DFT results

| Crystal | Symmetry | System | observed | Functional | Remark | Result |
|---|---|---|---|---|---|---|
| gas-phase dissociative electron attachment e⁻ + GaCpMe → GaMe + Cp⁻ | - | - | - | CCSD(T)//ωB97X-D3(BJ) | not checked against measurements | minimum energy thermochemically required for the reaction at 0 K -0.57 eV |
| InAs:Mg (F-43m, N_Mg = 2.8×10²⁰ cm⁻³, 1.56% of In sites) | - | ordered doping with neutral centers, lattice parameters constrained to undoped r2SCAN+rVV10 values, excluding spin-orbit coupling | - | DFT (r2SCAN) | the same calculation in HSE06 missed its lab check | computed band-gap change ΔEg for jellium hole doping of the pure host to the same carrier concentration 0.005 eV; shift of the absorption edge to higher energy in the dopant-free host with the same number of holes in jellium 0.252 eV; optical effective mass of the undoped host with the same number of holes in a jellium background 0.470 m_e; unscreened plasmon energy of the undoped host at matched hole density in a homogeneous neutralizing background 0.903 eV |
| Ni-Ga compound Ni2Ga3 | P-3m1 | - | a = 4.054, c = 4.882 Å (β', trigonal or hexagonal) | DFT (r2SCAN) | - | unit cell dimension a 4.020 Å; c lattice constant 4.852 Å |
| gas-phase reaction TeH(OSiMe3) → Te + SiMe3(OH) | - | - | - | PBE0-D3(BJ) | not checked against measurements; spin-orbit coupling is treated only roughly | ΔrH(298 K) 46.9 kJ/mol; reaction entropy at 298 K and 1 bar 118 J/(mol K) |
| N dangling bond bonded to three Ga in the Al2SiO5/GaN(0001) interfacial region | - | 1.1 Å into the GaN from interface 2, the N face, (000-1), of GaN against Al2SiO5, total charge 0, reaction: among the atoms of N• + H2, a step that breaks N-H and forms N-H | - | hybrid DFT (HSE06) | one path at one site in one model; a more direct path may be much lower; the dangling bond's spin starts on another atom; not checked against measurements | forward activation energy 0.70 eV; reverse activation energy 0.70 eV |
| SiOCN glass (H atomic fraction 11%, model stoichiometry Si40O40N18C10H14) | - | reaction Si-O + H2 → Si-H + H-O of one molecule with one Si-O bond, at one 1.68 Å bond picked for a low transition state, with the attacked Si bonded to 2 O, 1 N and 1 C, and the leaving O to 2 Si at an angle of 153° to the bond | - | PBE0-D3(BJ) on r²SCAN+rVV10 geometries | barely checked against measurements; the glass is a bond-switching model; probably about 0.2 eV too low, to judge by coupled cluster on molecules | ETS (vs. free gas + empty glass) 1.63 eV; energy barrier relative to the most stable pre-reaction complex at the bond 1.79 eV |
| anatase TiO2:In,Cl (2 In replacing Ti, 2 Cl replacing O, 8-formula-unit cell) | - | lowest-energy configuration found, relaxed at zero stress, space group Cm, ideal anatase axes a ≤ b, single domain, clamped, 0 K | - | DFT (PBEsol) | the same calculation in r2SCAN+rVV10 missed its lab check; the anatase cell is probably only metastable | secant permittivity along a between ±1 MV/cm 19.5; Pa(1 MV/cm) − Pa(0) 1.64 μC/cm2; energy-storage density W at E = 1 MV/cm (E ∥ a) 0.81 J/cm³ |
| monoclinic Ga2O3 | - | vacancy-Ti pair (Vac(Ga)–Ti(Ga)), charge 0, spin 1, on the Ga site with 4 O at a mean 1.84 Å and the Ga site with 4 O at a mean 1.84 Å, about C2h symmetry, nucleus: O with 4 Ga at 1.88 to 2.10 Å, 2.74 Å from the atom with the most spin, mean of 4 alike | - | hybrid DFT (HSE06) | - | isotropic part of the ¹⁷O hyperfine tensor -2.12 MHz; anisotropic part b of the ¹⁷O hyperfine interaction (A∥ = a_iso + 2b) -2.34 MHz; CQ(¹⁷O) -2.30 MHz; EFG asymmetry parameter η 0.39; Voronoi spin population of the atom 0.024 electrons; integrated s spin density inside the atomic PAW sphere 0.001 electrons |
| B2 RhGa | - | r²SCAN geometry | - | DFT (PBEsol) | - | ρ₀λ product (constant mean free path approximation) 13.9 ×10⁻¹⁶ Ω m² |
| solid ruthenium formation via RuO4(g) + 8/3 NH3(g) → Ru(s) + 4/3 N2(g) + 4 H2O(g) | - | - | - | rev-vdW-DF2 | this method missed its lab check, putting depositions too far uphill | electronic energy of reaction -4.16 eV; ΔrG at 200 °C, pi = 1 bar for every gas -5.47 eV; ΔrG at 300 °C, pi = 1 bar for every gas -5.72 eV; ΔrG at 400 °C, pi = 1 bar for every gas -5.97 eV |
| monoclinic HfO2 | P2_1/c | substitutional Ru on the Hf site, charge +1, spin 3/2, about C1 symmetry, nucleus: O with 1 Ru at 1.87 Å and 2 Hf at 2.13 to 2.20 Å, 1.87 Å from the atom with the most spin | - | r²SCAN on HSE06 geometries | in a test radical the isotropic part was over 25% off the all-electron value | isotropic part of the ¹⁷O hyperfine tensor -9.96 MHz; anisotropic part b of the ¹⁷O hyperfine interaction (A∥ = a_iso + 2b) 6.44 MHz |
| amorphous oxide with a metal composition of In:Ga:Zn = 2:1:1 | - | O atom (neighbours Ga at 1.98 Å (which has 5 O), Ga at 2.04 Å (5 O), Zn at 2.11 Å (4 O), In at 2.15 Å (5 O); 2.53 Å from the defect) at an O vacancy holding one H (charge +1; as H on metal; the missing O was bonded to 1 In, 1 Ga and 1 Zn; nearest metals Zn at 1.7 Å, In at 2.1 Å, Ga at 2.5 Å, Ga at 3.0 Å and Zn at 3.6 Å) | - | DFT (r2SCAN) | not checked against measurements; a learned potential made the glass; includes a lasting rearrangement of the glass; without the cell's charged background, about 0.2 eV higher per unit of positive charge; with the core hole its sign may differ | initial-state chemical shift of the O 1s binding energy from its mean in the defect-free film 0.37 eV; O 1s binding energy shift in the initial-state approximation, relative to the same atom without the defect 0.90 eV |
| rhombohedral Sb2Te3 | R-3m | substitutional Si on the Te site, substitutional 3a site bonded to 6 Sb, mean bond length at the site 3.17 Å, atoms exchanged with the pure elemental phases | - | r²SCAN+rVV10 with HSE06 band edges | an unsure finite-size correction; not checked against measurements | formation energy ΔEf with the Fermi level at the center of the bandgap 1.32 eV; preferred defect charge q with the electron chemical potential at mid-gap -2 e |
| O-loss channel forming TeCl⁻ in DEA to gaseous TeOCl | - | - | - | r²SCAN-D4//ωB97X-D3(BJ) | not checked against measurements | minimum energy thermochemically required for the reaction at 0 K 1.62 eV |
| amorphous oxide with a metal composition of In:Ga:Zn = 1:2:1 | - | Ga atom (bonded to 4 O; 3.29 Å from the defect) at an O vacancy holding two H (charge 0; as two H on metals; the missing O was bonded to 1 In, 2 Ga and 1 Zn; nearest metals Ga at 1.8 Å, Ga at 2.1 Å, In at 2.1 Å, Zn at 2.6 Å and Zn at 3.6 Å) | - | HSE06 on r²SCAN geometries | such values missed their lab check; a learned potential made the glass | ⁷¹Ga quadrupolar coupling constant C_Q 18.9 MHz |
| Σ3(110)/(114)[1-10] asymmetric tilt GB in diamond cubic Si | - | - | - | hybrid DFT (HSE06) | not checked against measurements; may depend on the cell's size | separation energy 2.68 J m⁻² |
| surface-bound C2H4 on the (211) facet of rhodium | - | in-plane cell area 1.07 nm² | - | rev-vdW-DF2 | a forced packing, past saturation | average adsorption energy per adsorbate at a coverage of 7.5 nm⁻² (negative if bound) -0.80 eV |
| a-Si3N4 with 4.3 NH2/nm² and 4.3 NH/nm² | - | reaction RuO4 → RuO4* (in which the surface's Si-N bond parts) at a full inhibitor layer of benzenethiol (bound by PhSH + NH2* → C6H5S* + NH3; 3.4 per nm²), 1.16 nm² supercell, gas pressure 10 Pa | - | transition-state theory on HSE06-D3(BJ)//r²SCAN+rVV10 | not checked against measurements; from a constrained structure, not a true saddle; its edge-sharing tetrahedra may be unusually reactive; one patch of a glass that a learned potential made; the final products' energy is unknown; the slab has a lower form; with estimated vibrations | log10 of the net rate per site in s⁻¹ at 150 °C, for this reaction in the absence of competing ones -24.5; log10 of the net rate per site in s⁻¹ at 250 °C, for this reaction in the absence of competing ones -19.7; log10 of the net rate per site in s⁻¹ at 350 °C, for this reaction in the absence of competing ones -16.3 |
| the reaction CHNH* → CNH* + H* on Si-terminated CoSi2(111) | - | - | - | optB88-vdW//rev-vdW-DF2 | not checked against measurements | reaction energy at infinite separation of the adsorbed species 0.56 eV |
| near-interfacial Si-site C in the SiO2/4H-SiC(1-100) system | - | site coordinated to 4 C in the 4H-SiC layer, at a distance of 2.8 Å from interface 1 | - | DFT (r2SCAN) | one site in one model; one charge is only metastable; the same calculation in HSE06 missed its lab check | position of the 0/-1 charge transition level relative to the valence-band maximum of 4H-SiC 2.91 eV |
| the gas-phase ion-pair formation e⁻ + Hf(SiCl3)Cl3 → Hf(SiCl3)Cl2⁺ (rearranged) + Cl⁻ + e⁻ | - | - | - | ωB97M-V//ωB97X-D3(BJ) | not checked against measurements | minimum energy thermochemically required for the reaction at 0 K 7.89 eV |
| methylated a-SiO2 (SiOCH model) with 2.8 Si-CH3 and 1.4 OH per nm² | - | reaction O-H* + Ru(PhEt)(Et-chd) → O-Ru(PhEt)(Et-chd·H)* (Ru(PhEt)(Et-chd) = (1-ethyl-1,4-cyclohexadiene)(ethylbenzene)ruthenium) at a full inhibitor layer of acetic acid (bound by AcOH + OH* → C2H3O2* + H2O; 0.7 per nm²), A = 1.45 nm² per cell | - | r²SCAN+rVV10 | one patch of a glass that a learned potential made; the slab may have a lower form | Bader charge of the reacting O atom at the transition state -1.57 e; Bader charge of the reacting H atom at the transition state 0.17 e; Bader charge of the reacting Ru atom at the transition state 0.81 e; Bader charge of the reacting C atom at the transition state -0.11 e |
| OH adsorbate on θ-TaN(0001) with 100% NH occupancy of the next N layer sites | - | coverage 1.12 per nm², reacted: OH2 (with H from the surface, unbound) | - | r²SCAN+rVV10 | not checked against measurements; an idealized termination; other products may be lower | energy change on reactive adsorption of the gas-phase molecule (negative if exothermic) -2.51 eV |
| amorphous oxide with a metal composition of In:Ga:Zn = 3:1:2 | - | O atom (neighbours Ga at 1.86 Å (which has 5 O), Zn at 1.96 Å (4 O), In at 2.08 Å (6 O); 2.16 Å from the defect) at an O vacancy (charge +2; the missing O was bonded to 2 In and 1 Ga; nearest metals In at 2.2 Å, In at 2.5 Å, Ga at 3.0 Å, Ga at 3.1 Å and In at 3.3 Å), broadened by 1 eV, energy scale aligned to the experimental peak of ZnO | - | LAK with a full core hole on r²SCAN geometries | not checked against measurements; a learned potential made the glass; includes a lasting rearrangement of the glass | maximum cross-section σ_max of the 1st of 2 O K-edge absorption peaks 0.98 Mb; σ_abs at O K-edge peak 2 of 2 0.72 Mb |